Calculated properties

crystal; symmetry; case; theory; calculated energy band gap [eV]
Sr2Bi2Te5; P-3m1; -; hybrid DFT (HSE06); 1.1
tetragonal Gd₂ZnSi₂H; P4/mbm, #127; -; DFT (r2SCAN); 0.0
monoclinic LiNi₂AlO₆; C2/m, #12; -; hybrid DFT (HSE06); 2.7
cubic BaRhBi; P2₁3, #198; -; hybrid DFT (HSE06); 0.0
Mo6Sb11Te3; Imm2; -; DFT (PBE); 0.0
cubic SrRh₃B; Pm3̄m, #221; -; DFT (PBE); 0.0
cubic Rb₂LiYF₆; Fm3̄m, #225; -; hybrid DFT (HSE06); 9.3
hexagonal TaBe₂; P6₃/mmc, #194; -; DFT (r2SCAN); 0.0
orthorhombic Pt₂TiSi; Cmcm, #63; no spin; DFT (r2SCAN); 0.0
monoclinic Ag₃Ni₂Cl₁₀; C2/m, #12; -; r2SCAN+U+rVV10; 0.5
matlockite-type BaIF; P4/nmm, #129; -; an optimally tuned hybrid with spin-orbit coupling; 6.0
orthorhombic K₂AgH₃; Cmce, #64; -; DFT (r2SCAN); 3.1